Relaxed structures from a DFT study of Co substituting for Ni at the (101) twin boundary in MnP-type NiSi

They can include metastable forms and reference structures, such as a clean host or a free molecule. Learned potentials proposed many of the starting structures, and made any amorphous part.

A slab (CoNi111Si112), relaxed in r2SCAN with the first 40 atoms held:
224
Lattice="6.6893 7.5588 0 -6.6893 7.5588 0 0 0 38.27" pbc="T T F"
Ni -0.835 4.032 16.086
Ni -0.835 11.591 16.086
Ni 2.51 3.987 16.232
Si -2.513 5.596 16.167
Si 0.843 5.596 16.166
Si 4.176 5.596 16.167
Ni 2.51 11.546 16.232
Si 0.843 13.155 16.166
Ni -5.717 7.916 16.297
Ni -2.641 7.917 16.297
Ni 0.972 7.916 16.297
Ni 4.048 7.916 16.297
Ni -2.233 2.606 17.647
Ni 0.563 2.605 17.648
Ni -2.233 10.165 17.647
Ni 0.563 10.163 17.648
Si -0.835 8.24 17.679
Si 5.854 8.24 17.679
Si -4.179 8.942 17.774
Si 2.51 8.942 17.774
Si -4.178 5.164 18.203
Si 2.511 5.164 18.203
Si -0.835 4.461 18.295
Ni -2.232 6.383 18.331
Ni 0.562 6.382 18.329
Ni 4.457 6.383 18.331
Si -0.835 12.02 18.295
Ni 0.562 13.941 18.329
Ni -2.638 4.144 19.686
Ni 0.971 4.143 19.681
Ni -2.638 11.704 19.686
Ni 0.971 11.702 19.681
Si 0.845 1.825 19.814
Ni -4.18 7.777 19.752
Ni 2.509 7.777 19.752
Si -2.514 9.383 19.81
Si 0.845 9.383 19.814
Si 4.175 9.383 19.81
Ni -0.833 7.823 19.89
Ni 5.856 7.823 19.89
Ni -0.836 3.482 6.493
Ni 2.509 3.48 6.497
Si -4.18 5.721 6.548
Si 2.51 5.72 6.548
Ni -5.849 7.279 6.548
Ni -2.511 7.279 6.549
Ni 0.842 7.279 6.548
Ni 4.179 7.279 6.549
Ni -0.835 11.04 6.493
Ni 2.509 11.039 6.496
Si -0.835 5.725 6.551
Si -0.835 13.283 6.55
Si -0.836 1.273 7.085
Si -4.181 8.832 7.094
Si -0.835 8.831 7.086
Si 2.509 8.832 7.095
Si -2.506 3.148 7.88
Si 0.835 3.147 7.88
Si -2.506 10.706 7.88
Si 0.835 10.706 7.88
Si -2.506 6.268 8.539
Si 0.837 6.268 8.538
Si 4.184 6.268 8.539
Si 0.837 13.827 8.538
Ni -0.835 4.716 8.748
Ni 2.51 4.717 8.748
Ni -0.835 12.275 8.749
Ni 2.51 12.276 8.748
Ni 0.831 0.974 8.788
Ni -2.502 8.533 8.788
Ni 0.832 8.533 8.788
Ni 4.187 8.533 8.788
Ni -4.18 6.922 10.15
Ni 2.51 6.922 10.15
Ni -2.508 3.211 10.178
Ni 0.836 3.211 10.178
Ni -0.835 6.919 10.156
Ni 5.854 6.919 10.156
Ni -2.508 10.769 10.178
Ni 0.836 10.77 10.178
Si -0.837 1.619 10.32
Si -4.181 9.183 10.303
Si -0.837 9.178 10.32
Si 2.508 9.183 10.303
Si -0.834 4.713 10.988
Si 2.511 4.719 10.983
Si -0.834 12.272 10.988
Si 2.511 12.278 10.983
Si -5.854 6.637 11.704
Si -2.505 6.638 11.704
Si 0.836 6.637 11.704
Si 4.184 6.638 11.705
Si 0.837 2.176 12.283
Si -2.505 9.734 12.283
Si 0.837 9.735 12.283
Si 4.184 9.734 12.283
Ni -4.18 8.157 12.445
Ni 2.51 8.157 12.445
Ni -0.833 8.155 12.487
Ni 5.856 8.155 12.488
Ni -2.512 4.43 12.55
Ni 0.845 4.431 12.551
Ni -2.512 11.989 12.55
Ni 0.845 11.99 12.551
Ni -0.836 2.787 13.848
Ni -0.836 10.346 13.848
Ni -4.18 10.383 13.854
Ni 2.509 10.383 13.854
Ni -5.858 6.643 13.975
Ni -2.504 6.643 13.975
Ni 0.832 6.643 13.975
Ni 4.186 6.643 13.975
Si -0.836 5.077 14.112
Si -0.835 12.636 14.112
Si -4.18 5.074 14.173
Si 2.51 5.074 14.173
Si -4.18 8.181 14.673
Si 2.51 8.181 14.674
Si -0.835 8.145 14.798
Si 5.854 8.145 14.798
Si 0.834 2.522 15.405
Si -2.506 10.081 15.405
Si 0.834 10.081 15.405
Si 4.183 10.08 15.405
Si -2.505 6.311 20.573
Si 0.835 6.307 20.57
Si 4.185 6.31 20.571
Si 0.832 13.866 20.57
Si -0.833 4.373 21.179
Si -0.834 11.931 21.179
Si 2.509 4.409 21.303
Si 2.508 11.968 21.303
Si -4.182 8.862 21.809
Si 2.512 8.864 21.808
Si -0.838 1.307 21.866
Si -0.832 8.864 21.867
Ni -2.504 2.871 22.011
Ni 0.831 2.871 22.004
Ni -2.503 10.427 22.007
Ni 0.833 10.429 22.004
Ni -4.186 6.613 22.124
Ni -0.83 6.577 22.129
Ni 2.509 6.613 22.124
Ni -0.836 14.136 22.129
Ni -5.856 8.218 23.441
Ni -2.512 8.214 23.432
Ni 0.854 8.218 23.441
Ni 4.177 8.22 23.441
Ni -0.826 4.378 23.491
Ni 2.509 4.378 23.532
Ni -0.831 11.937 23.491
Ni 2.503 11.937 23.533
Si -2.505 5.948 23.664
Si 0.841 5.966 23.694
Si 4.184 5.955 23.677
Si 0.832 13.525 23.694
Si -2.506 2.864 24.279
Si 0.834 2.861 24.272
Si -2.506 10.416 24.271
Si 0.836 10.42 24.273
Si -0.832 0.942 25.012
Si -4.19 8.5 24.994
Si -0.823 8.494 24.989
Si 2.508 8.506 25.017
Si -4.195 5.416 25.65
Si -0.822 5.408 25.636
Si -0.835 12.962 25.637
Si 2.508 5.411 25.65
Ni -2.507 6.993 25.746
Ni -0.833 3.154 25.841
Ni 2.51 3.15 25.84
Ni -5.864 6.989 25.839
Ni 0.844 6.989 25.838
Ni 4.182 6.998 25.774
Ni -0.837 10.706 25.834
Ni 2.507 10.717 25.847
Ni -2.505 4.746 27.177
Ni 4.185 4.749 27.189
Ni 0.855 4.795 27.226
Ni 0.819 12.354 27.226
Ni -4.199 8.468 27.253
Ni -0.813 8.468 27.252
Ni 2.499 8.478 27.287
Ni 5.866 8.478 27.287
Si 0.828 2.512 27.408
Si -2.507 10.068 27.437
Si 0.846 10.071 27.408
Si 4.182 10.063 27.451
Si -2.506 6.934 27.963
Si 4.183 6.933 28.001
Si -5.863 6.979 28.2
Si 0.848 6.979 28.2
Si -4.166 5.047 28.779
Si -0.847 5.046 28.779
Si 2.545 5.017 28.825
Si -0.869 12.576 28.826
Si -4.153 9.565 29.267
Si -0.862 9.565 29.264
Si -0.849 1.98 29.367
Si 2.521 9.538 29.371
Ni 0.834 3.503 29.469
Ni 0.841 11.062 29.469
Ni -2.508 3.553 29.612
Co -2.507 11.088 29.62
Ni 2.755 7.226 29.714
Ni 5.61 7.227 29.715
Ni -3.929 7.265 29.669
Ni -1.086 7.265 29.67
Si 4.183 5.664 30.899
Ni -0.435 5.115 30.98
Ni 2.046 5.085 31.03
Si -2.507 5.799 30.978
Ni -0.369 12.644 31.031
Ni 2.111 12.675 30.979
Si -5.818 7.061 31.055
Si 0.803 7.06 31.055
Si -2.505 8.951 31.098
Si 4.184 8.934 31.183
Ni -4.685 9.079 31.334
Ni -0.324 9.082 31.329
Ni -0.351 1.388 31.453
Ni 2.03 8.942 31.46
Si 0.712 3.338 31.815
Si 0.971 10.896 31.814

A slab (CoNi111Si112), relaxed in r2SCAN with the first 40 atoms held:
224
Lattice="6.6893 7.5588 0 -6.6893 7.5588 0 0 0 38.27" pbc="T T F"
Ni -0.835 4.032 16.086
Ni -0.835 11.591 16.086
Ni 2.51 3.987 16.232
Si -2.513 5.596 16.167
Si 0.843 5.596 16.166
Si 4.176 5.596 16.167
Ni 2.51 11.546 16.232
Si 0.843 13.155 16.166
Ni -5.717 7.916 16.297
Ni -2.641 7.917 16.297
Ni 0.972 7.916 16.297
Ni 4.048 7.916 16.297
Ni -2.233 2.606 17.647
Ni 0.563 2.605 17.648
Ni -2.233 10.165 17.647
Ni 0.563 10.163 17.648
Si -0.835 8.24 17.679
Si 5.854 8.24 17.679
Si -4.179 8.942 17.774
Si 2.51 8.942 17.774
Si -4.178 5.164 18.203
Si 2.511 5.164 18.203
Si -0.835 4.461 18.295
Ni -2.232 6.383 18.331
Ni 0.562 6.382 18.329
Ni 4.457 6.383 18.331
Si -0.835 12.02 18.295
Ni 0.562 13.941 18.329
Ni -2.638 4.144 19.686
Ni 0.971 4.143 19.681
Ni -2.638 11.704 19.686
Ni 0.971 11.702 19.681
Si 0.845 1.825 19.814
Ni -4.18 7.777 19.752
Ni 2.509 7.777 19.752
Si -2.514 9.383 19.81
Si 0.845 9.383 19.814
Si 4.175 9.383 19.81
Ni -0.833 7.823 19.89
Ni 5.856 7.823 19.89
Ni -0.835 3.484 6.493
Ni 2.509 3.48 6.496
Si -4.181 5.721 6.548
Si 2.512 5.721 6.548
Ni -5.85 7.279 6.548
Ni -2.513 7.28 6.549
Ni 0.843 7.279 6.548
Ni 4.181 7.279 6.549
Ni -0.835 11.039 6.493
Ni 2.509 11.039 6.496
Si -0.835 5.726 6.551
Si -0.835 13.281 6.55
Si -0.835 1.274 7.085
Si -4.182 8.832 7.094
Si -0.836 8.83 7.087
Si 2.511 8.832 7.094
Si -2.506 3.148 7.88
Si 0.835 3.148 7.88
Si -2.506 10.706 7.88
Si 0.836 10.705 7.88
Si -2.507 6.268 8.539
Si 0.837 6.268 8.538
Si 4.184 6.268 8.539
Si 0.836 13.827 8.539
Ni -0.835 4.717 8.748
Ni 2.51 4.717 8.748
Ni -0.835 12.274 8.749
Ni 2.509 12.275 8.748
Ni 0.831 0.975 8.788
Ni -2.503 8.533 8.788
Ni 0.832 8.533 8.788
Ni 4.188 8.533 8.788
Ni -4.181 6.922 10.15
Ni 2.51 6.922 10.15
Ni -2.508 3.211 10.178
Ni 0.836 3.211 10.178
Ni -0.835 6.919 10.156
Ni 5.854 6.919 10.156
Ni -2.508 10.769 10.178
Ni 0.836 10.769 10.178
Si -0.837 1.619 10.32
Si -4.182 9.183 10.303
Si -0.837 9.177 10.319
Si 2.509 9.183 10.303
Si -0.834 4.714 10.988
Si 2.511 4.719 10.983
Si -0.834 12.272 10.988
Si 2.511 12.278 10.983
Si -5.854 6.637 11.705
Si -2.505 6.638 11.704
Si 0.836 6.638 11.704
Si 4.184 6.638 11.705
Si 0.837 2.176 12.283
Si -2.505 9.734 12.283
Si 0.837 9.735 12.283
Si 4.184 9.734 12.283
Ni -4.18 8.157 12.445
Ni 2.51 8.157 12.445
Ni -0.833 8.155 12.487
Ni 5.856 8.156 12.488
Ni -2.512 4.43 12.55
Ni 0.845 4.431 12.551
Ni -2.512 11.989 12.55
Ni 0.845 11.99 12.551
Ni -0.836 2.787 13.849
Ni -0.836 10.346 13.848
Ni -4.18 10.383 13.854
Ni 2.509 10.383 13.854
Ni -5.858 6.643 13.975
Ni -2.504 6.643 13.975
Ni 0.832 6.643 13.975
Ni 4.186 6.643 13.975
Si -0.836 5.077 14.112
Si -0.836 12.636 14.112
Si -4.18 5.074 14.173
Si 2.51 5.074 14.173
Si -4.18 8.181 14.673
Si 2.51 8.181 14.673
Si -0.835 8.145 14.798
Si 5.854 8.145 14.798
Si 0.834 2.522 15.405
Si -2.506 10.081 15.405
Si 0.834 10.081 15.405
Si 4.183 10.08 15.405
Si -2.505 6.31 20.572
Si 0.834 6.308 20.569
Si 4.184 6.311 20.572
Si 0.834 13.866 20.571
Si -0.833 4.373 21.179
Si -0.834 11.931 21.18
Si 2.508 4.409 21.303
Si 2.509 11.967 21.303
Si -4.179 8.862 21.809
Si 2.51 8.864 21.808
Si -0.836 1.305 21.867
Si -0.836 8.866 21.866
Ni -2.503 2.87 22.01
Ni 0.832 2.87 22.003
Ni -2.505 10.429 22.01
Ni 0.832 10.43 22.004
Ni -4.182 6.612 22.124
Ni -0.833 6.578 22.128
Ni 2.505 6.613 22.123
Ni -0.834 14.135 22.129
Ni -5.846 8.215 23.439
Ni -2.509 8.216 23.436
Ni 0.844 8.221 23.44
Ni 4.174 8.216 23.437
Ni -0.826 4.378 23.49
Ni 2.503 4.379 23.532
Ni -0.831 11.937 23.492
Ni 2.508 11.938 23.534
Si -2.502 5.951 23.671
Si 0.836 5.968 23.696
Si 4.181 5.951 23.671
Si 0.837 13.522 23.693
Si -2.501 2.861 24.277
Si 0.834 2.858 24.271
Si -2.511 10.42 24.276
Si 0.835 10.423 24.273
Si -0.829 0.936 24.998
Si -4.184 8.501 25.002
Si -0.826 8.501 25.001
Si 2.502 8.507 25.006
Si -0.823 5.402 25.637
Si -0.836 12.968 25.638
Si -4.181 5.417 25.652
Si 2.494 5.411 25.651
Ni -0.827 3.147 25.84
Ni 2.499 3.151 25.846
Ni -5.855 6.988 25.833
Ni -2.5 6.996 25.759
Ni 0.834 6.99 25.842
Ni 4.174 6.996 25.759
Ni -0.838 10.714 25.837
Ni 2.511 10.717 25.843
Ni -2.488 4.745 27.192
Ni 4.167 4.745 27.191
Ni 0.836 4.792 27.234
Ni 0.837 12.361 27.216
Ni -4.187 8.468 27.263
Ni -0.815 8.476 27.271
Ni 2.49 8.476 27.271
Ni 5.863 8.468 27.264
Si 0.837 2.517 27.44
Si -2.502 10.059 27.428
Si 0.837 10.078 27.405
Si 4.177 10.058 27.43
Si -2.494 6.923 27.981
Si 4.169 6.923 27.981
Si -5.853 6.991 28.193
Si 0.836 6.987 28.203
Si -4.161 5.049 28.793
Si -0.823 5.013 28.829
Si 2.497 5.014 28.828
Si -0.854 12.608 28.793
Si -0.85 2.002 29.288
Si 2.519 9.549 29.326
Si -4.167 9.561 29.288
Si -0.847 9.55 29.324
Co 0.837 3.471 29.519
Ni 0.837 11.073 29.457
Ni -2.515 3.548 29.616
Ni -2.503 11.108 29.616
Ni -3.929 7.253 29.68
Ni -1.088 7.252 29.699
Ni 2.76 7.251 29.698
Ni 5.602 7.254 29.681
Ni -0.41 5.129 31.032
Ni 2.081 5.129 31.031
Si -2.515 5.764 30.984
Si 4.185 5.764 30.984
Ni -0.407 12.669 30.994
Ni 2.078 12.671 30.994
Si -5.853 7.077 31.068
Si 0.836 7.075 31.063
Si -2.514 8.9 31.138
Si 4.189 8.897 31.138
Ni -0.335 1.494 31.352
Ni -0.346 9.019 31.406
Ni 2.021 9.016 31.41
Ni -4.681 9.054 31.353
Si 0.835 3.379 31.838
Si 0.839 10.913 31.813

A slab (CoNi111Si112), relaxed in r2SCAN with the first 40 atoms held:
224
Lattice="6.6893 7.5588 0 -6.6893 7.5588 0 0 0 38.27" pbc="T T F"
Ni -0.835 4.032 16.086
Ni -0.835 11.591 16.086
Ni 2.51 3.987 16.232
Si -2.513 5.596 16.167
Si 0.843 5.596 16.166
Si 4.176 5.596 16.167
Ni 2.51 11.546 16.232
Si 0.843 13.155 16.166
Ni -5.717 7.916 16.297
Ni -2.641 7.917 16.297
Ni 0.972 7.916 16.297
Ni 4.048 7.916 16.297
Ni -2.233 2.606 17.647
Ni 0.563 2.605 17.648
Ni -2.233 10.165 17.647
Ni 0.563 10.163 17.648
Si -0.835 8.24 17.679
Si 5.854 8.24 17.679
Si -4.179 8.942 17.774
Si 2.51 8.942 17.774
Si -4.178 5.164 18.203
Si 2.511 5.164 18.203
Si -0.835 4.461 18.295
Ni -2.232 6.383 18.331
Ni 0.562 6.382 18.329
Ni 4.457 6.383 18.331
Si -0.835 12.02 18.295
Ni 0.562 13.941 18.329
Ni -2.638 4.144 19.686
Ni 0.971 4.143 19.681
Ni -2.638 11.704 19.686
Ni 0.971 11.702 19.681
Si 0.845 1.825 19.814
Ni -4.18 7.777 19.752
Ni 2.509 7.777 19.752
Si -2.514 9.383 19.81
Si 0.845 9.383 19.814
Si 4.175 9.383 19.81
Ni -0.833 7.823 19.89
Ni 5.856 7.823 19.89
Ni -0.836 3.402 6.492
Ni 2.517 3.483 6.505
Si -0.836 5.632 6.525
Ni -5.762 7.3 6.548
Ni -2.408 7.267 6.545
Ni 0.737 7.268 6.544
Ni 4.093 7.301 6.549
Ni 2.501 11.04 6.505
Ni -0.835 11.12 6.479
Si -4.103 5.729 6.552
Si 2.433 5.731 6.553
Si -0.835 13.385 6.62
Si -0.836 8.905 7.023
Si -0.835 1.2 7.128
Si -4.087 8.835 7.1
Si 2.415 8.834 7.1
Si -2.514 3.121 7.881
Si 0.843 3.121 7.88
Si -2.479 10.757 7.897
Si 0.808 10.756 7.896
Si -2.47 6.269 8.543
Si 0.799 6.269 8.543
Si 4.162 6.254 8.537
Si 0.858 13.813 8.536
Ni -4.145 4.719 8.748
Ni 2.474 4.72 8.748
Co -0.834 12.33 8.719
Ni -0.836 4.677 8.754
Ni -5.819 8.521 8.787
Ni -2.45 8.544 8.783
Ni 0.779 8.544 8.783
Ni 4.148 8.521 8.787
Ni -4.155 6.919 10.147
Ni 2.484 6.919 10.147
Ni -2.512 3.194 10.179
Ni 0.839 3.194 10.178
Ni -0.836 6.922 10.168
Ni 5.854 6.923 10.154
Ni -2.516 10.779 10.185
Ni 0.843 10.779 10.185
Si -0.837 1.61 10.298
Si -4.161 9.178 10.3
Si -0.837 9.194 10.346
Si 2.488 9.177 10.3
Si -0.835 12.278 10.947
Si -4.173 4.718 10.987
Si -0.834 4.704 10.99
Si 2.505 4.718 10.986
Si -5.845 6.646 11.697
Si -2.5 6.631 11.715
Si 0.83 6.63 11.715
Si 4.175 6.647 11.697
Si 0.839 2.168 12.279
Si -2.507 9.741 12.287
Si 0.838 9.742 12.287
Si 4.182 9.726 12.28
Ni -4.173 8.156 12.448
Ni 2.503 8.155 12.448
Ni 5.856 8.148 12.479
Ni -0.834 8.158 12.494
Ni -2.502 11.999 12.543
Ni 0.834 11.999 12.543
Ni -2.511 4.424 12.555
Ni 0.844 4.424 12.555
Ni -0.836 2.783 13.845
Ni -0.836 10.349 13.85
Ni -4.18 10.383 13.854
Ni 2.508 10.383 13.854
Ni -5.856 6.644 13.972
Ni -2.502 6.642 13.98
Ni 0.83 6.642 13.981
Ni 4.184 6.644 13.971
Si -0.836 5.074 14.113
Si -0.836 12.64 14.113
Si -4.182 5.074 14.17
Si 2.511 5.074 14.17
Si -4.179 8.181 14.674
Si 2.509 8.181 14.674
Si -0.835 8.148 14.802
Si 5.854 8.144 14.793
Si 0.833 2.521 15.404
Si -2.507 10.082 15.406
Si 0.835 10.082 15.406
Si 4.185 10.08 15.404
Si -2.505 6.311 20.572
Si 0.834 6.307 20.57
Si 4.185 6.311 20.572
Si 0.833 13.866 20.57
Si -0.834 4.372 21.178
Si -0.833 11.931 21.178
Si 2.508 4.408 21.303
Si 2.508 11.967 21.302
Si -4.18 8.863 21.81
Si 2.51 8.863 21.81
Si -0.836 1.306 21.868
Si -0.835 8.865 21.867
Ni -2.504 2.869 22.01
Ni 0.832 2.871 22.004
Ni -2.504 10.428 22.01
Ni 0.832 10.43 22.005
Ni -4.183 6.613 22.123
Ni -0.834 6.577 22.128
Ni 2.506 6.613 22.123
Ni -0.834 14.136 22.129
Ni -5.846 8.219 23.443
Ni -2.512 8.217 23.438
Ni 0.844 8.219 23.444
Ni 4.177 8.216 23.439
Ni -0.829 4.377 23.489
Ni 2.505 4.378 23.531
Ni -0.828 11.936 23.49
Ni 2.506 11.937 23.531
Si -2.505 5.951 23.669
Si 0.836 5.967 23.692
Si 4.184 5.95 23.669
Si 0.837 13.525 23.692
Si -2.506 2.861 24.276
Si 0.834 2.862 24.274
Si -2.506 10.42 24.275
Si 0.835 10.421 24.274
Si -0.828 0.939 25.006
Si -4.185 8.505 25.01
Si -0.828 8.499 25.005
Si 2.504 8.504 25.011
Si -4.187 5.414 25.645
Si -0.83 5.406 25.632
Si 2.5 5.415 25.646
Si -0.828 12.965 25.632
Ni -0.837 3.151 25.838
Ni 2.509 3.155 25.844
Ni -5.854 6.989 25.838
Ni -2.508 6.995 25.758
Ni 0.833 6.989 25.838
Ni 4.182 6.994 25.758
Ni -0.836 10.711 25.838
Ni 2.509 10.713 25.844
Ni -2.505 4.74 27.178
Ni 4.184 4.742 27.177
Ni 0.835 4.795 27.214
Ni 0.84 12.354 27.214
Ni -4.193 8.474 27.277
Ni -0.821 8.474 27.276
Ni 2.496 8.473 27.277
Ni 5.87 8.472 27.276
Si 0.837 2.508 27.406
Si -2.507 10.058 27.444
Si 0.837 10.067 27.406
Si 4.182 10.056 27.444
Si -2.507 6.925 27.981
Si 4.183 6.924 27.981
Si -5.85 6.981 28.199
Si 0.836 6.981 28.199
Si -4.159 5.039 28.792
Si -0.854 5.039 28.792
Si 2.526 5.039 28.788
Si -0.85 12.598 28.788
Si -0.846 1.982 29.342
Si -4.169 9.542 29.349
Si -0.847 9.542 29.344
Si 2.519 9.54 29.347
Ni 0.836 3.505 29.449
Ni 0.838 11.064 29.449
Ni -2.508 3.542 29.619
Ni -2.508 11.104 29.616
Ni -3.929 7.232 29.694
Ni -1.086 7.233 29.694
Ni 2.759 7.232 29.692
Ni 5.605 7.233 29.692
Ni -0.412 5.069 30.996
Ni 2.09 5.072 30.992
Si -2.507 5.745 30.986
Si 4.183 5.749 30.986
Ni -0.415 12.629 30.993
Ni 2.088 12.631 30.995
Si -5.855 7.018 31.051
Si 0.837 7.018 31.051
Si -2.505 8.931 31.167
Si 4.184 8.931 31.165
Ni -0.34 1.405 31.418
Ni -4.669 8.954 31.427
Ni -0.34 8.961 31.419
Ni 2.02 8.957 31.425
Si 0.848 3.3 31.796
Si 0.84 10.859 31.796

A slab (CoNi111Si112), relaxed in r2SCAN with the first 40 atoms held:
224
Lattice="6.6893 7.5588 0 -6.6893 7.5588 0 0 0 38.27" pbc="T T F"
Ni -0.835 4.032 16.086
Ni -0.835 11.591 16.086
Ni 2.51 3.987 16.232
Si -2.513 5.596 16.167
Si 0.843 5.596 16.166
Si 4.176 5.596 16.167
Ni 2.51 11.546 16.232
Si 0.843 13.155 16.166
Ni -5.717 7.916 16.297
Ni -2.641 7.917 16.297
Ni 0.972 7.916 16.297
Ni 4.048 7.916 16.297
Ni -2.233 2.606 17.647
Ni 0.563 2.605 17.648
Ni -2.233 10.165 17.647
Ni 0.563 10.163 17.648
Si -0.835 8.24 17.679
Si 5.854 8.24 17.679
Si -4.179 8.942 17.774
Si 2.51 8.942 17.774
Si -4.178 5.164 18.203
Si 2.511 5.164 18.203
Si -0.835 4.461 18.295
Ni -2.232 6.383 18.331
Ni 0.562 6.382 18.329
Ni 4.457 6.383 18.331
Si -0.835 12.02 18.295
Ni 0.562 13.941 18.329
Ni -2.638 4.144 19.686
Ni 0.971 4.143 19.681
Ni -2.638 11.704 19.686
Ni 0.971 11.702 19.681
Si 0.845 1.825 19.814
Ni -4.18 7.777 19.752
Ni 2.509 7.777 19.752
Si -2.514 9.383 19.81
Si 0.845 9.383 19.814
Si 4.175 9.383 19.81
Ni -0.833 7.823 19.89
Ni 5.856 7.823 19.89
Ni -0.836 3.483 6.493
Ni 2.509 3.48 6.496
Si -4.181 5.721 6.548
Si 2.511 5.721 6.548
Ni -5.85 7.279 6.548
Ni -2.513 7.28 6.549
Ni 0.842 7.279 6.548
Ni 4.18 7.279 6.549
Ni -0.836 11.039 6.493
Ni 2.509 11.039 6.496
Si -0.835 5.726 6.551
Si -0.835 13.282 6.55
Si -0.836 1.274 7.085
Si -4.182 8.832 7.094
Si -0.836 8.831 7.086
Si 2.51 8.832 7.094
Si -2.506 3.148 7.88
Si 0.835 3.147 7.88
Si -2.506 10.706 7.88
Si 0.835 10.705 7.88
Si -2.507 6.268 8.539
Si 0.837 6.268 8.538
Si 4.184 6.268 8.539
Si 0.836 13.826 8.539
Ni -0.835 4.717 8.748
Ni 2.51 4.717 8.748
Ni -0.835 12.274 8.749
Ni 2.509 12.275 8.748
Ni 0.83 0.974 8.788
Ni -2.503 8.533 8.788
Ni 0.832 8.533 8.788
Ni 4.188 8.533 8.788
Ni -4.181 6.922 10.15
Ni 2.51 6.922 10.15
Ni -2.508 3.211 10.178
Ni 0.835 3.211 10.178
Ni -0.835 6.919 10.156
Ni 5.854 6.919 10.156
Ni -2.508 10.769 10.178
Ni 0.836 10.769 10.178
Si -0.837 1.619 10.32
Si -4.182 9.183 10.303
Si -0.837 9.177 10.319
Si 2.509 9.183 10.303
Si -0.834 4.714 10.988
Si 2.511 4.719 10.983
Si -0.834 12.272 10.988
Si 2.511 12.278 10.983
Si -5.854 6.637 11.704
Si -2.505 6.638 11.704
Si 0.835 6.638 11.704
Si 4.184 6.638 11.705
Si 0.837 2.176 12.283
Si -2.505 9.734 12.283
Si 0.837 9.734 12.283
Si 4.184 9.734 12.283
Ni -4.18 8.157 12.445
Ni 2.51 8.157 12.445
Ni -0.834 8.155 12.487
Ni 5.856 8.156 12.488
Ni -2.512 4.43 12.55
Ni 0.845 4.431 12.551
Ni -2.512 11.989 12.55
Ni 0.845 11.99 12.551
Ni -0.836 2.787 13.848
Ni -0.836 10.346 13.848
Ni -4.18 10.383 13.854
Ni 2.509 10.383 13.854
Ni -5.858 6.643 13.975
Ni -2.504 6.643 13.975
Ni 0.832 6.643 13.975
Ni 4.186 6.643 13.975
Si -0.836 5.077 14.112
Si -0.835 12.636 14.112
Si -4.18 5.074 14.173
Si 2.51 5.074 14.173
Si -4.18 8.181 14.673
Si 2.51 8.181 14.673
Si -0.835 8.145 14.798
Si 5.854 8.145 14.798
Si 0.834 2.522 15.405
Si -2.506 10.081 15.405
Si 0.834 10.081 15.405
Si 4.183 10.08 15.405
Si -2.504 6.309 20.572
Si 0.832 6.307 20.569
Si 4.184 6.312 20.571
Si 0.835 13.866 20.57
Si -0.833 4.37 21.179
Si -0.834 11.931 21.177
Si 2.508 4.41 21.301
Si 2.508 11.965 21.303
Si -4.176 8.86 21.81
Si 2.506 8.865 21.81
Si -0.832 1.306 21.869
Si -0.837 8.862 21.87
Ni -2.503 2.868 22.008
Ni 0.836 2.869 22.006
Ni -2.504 10.428 22.009
Ni 0.829 10.428 22.008
Ni -4.18 6.61 22.124
Ni -0.834 6.575 22.13
Ni 2.504 6.614 22.12
Ni -0.833 14.136 22.126
Ni -5.834 8.216 23.444
Ni -2.513 8.215 23.443
Ni 0.839 8.22 23.448
Ni 4.172 8.217 23.432
Ni -0.825 4.375 23.49
Ni 2.507 4.376 23.528
Ni -0.832 11.934 23.486
Ni 2.505 11.935 23.531
Si -2.505 5.949 23.675
Si 0.839 5.966 23.69
Si 4.184 5.951 23.662
Si 0.834 13.521 23.687
Si -2.505 2.86 24.274
Si 0.845 2.859 24.276
Si -2.508 10.416 24.275
Si 0.827 10.423 24.28
Si -0.828 0.939 24.988
Si -4.179 8.497 25.03
Si -0.834 8.496 25.018
Si 2.504 8.503 25.013
Si -4.187 5.415 25.643
Si -0.823 5.403 25.633
Si 2.505 5.411 25.637
Si -0.839 12.958 25.629
Ni -0.829 3.149 25.827
Ni -5.86 6.987 25.831
Ni -2.503 6.988 25.769
Ni 0.837 6.991 25.833
Ni 4.182 6.993 25.753
Ni -0.851 10.706 25.847
Ni 2.509 10.712 25.841
Ni 2.518 3.148 25.854
Ni -2.497 4.738 27.172
Ni 4.163 4.74 27.198
Ni 0.852 4.785 27.206
Ni 5.864 8.479 27.249
Ni 0.833 12.355 27.192
Ni -4.181 8.476 27.303
Ni -0.826 8.483 27.293
Ni 2.488 8.485 27.284
Si 0.854 2.502 27.406
Si 0.83 10.069 27.399
Si 4.169 10.061 27.434
Si -2.51 10.059 27.482
Si -2.494 6.921 28.003
Si 4.187 6.939 27.969
Si -5.873 6.985 28.186
Si 0.858 6.984 28.183
Si -4.162 5.037 28.76
Si -0.834 5.033 28.776
Si 2.506 5.053 28.805
Si -0.849 12.619 28.767
Si -0.864 1.994 29.278
Ni 0.832 3.489 29.45
Si -0.833 9.537 29.41
Si 2.501 9.554 29.412
Ni 0.837 11.092 29.401
Si -4.168 9.524 29.453
Ni -2.506 3.558 29.615
Ni -3.999 7.2 29.637
Ni -1 7.209 29.648
Ni -2.498 11.14 29.621
Ni 5.598 7.249 29.693
Ni 2.775 7.253 29.667
Si -2.493 5.804 30.887
Ni -0.408 5.015 30.985
Co 2.136 5.08 30.975
Si 4.192 5.769 31.003
Si 0.867 6.944 31.045
Ni -0.413 12.599 30.969
Ni 2.1 12.621 30.978
Si -5.879 6.994 31.055
Si 4.247 8.941 31.143
Ni -0.237 1.477 31.32
Si -2.458 9.488 31.36
Ni -4.539 8.802 31.539
Ni 2.074 8.839 31.508
Ni -0.346 8.87 31.477
Si 1.118 3.249 31.744
Si 0.885 10.755 31.687
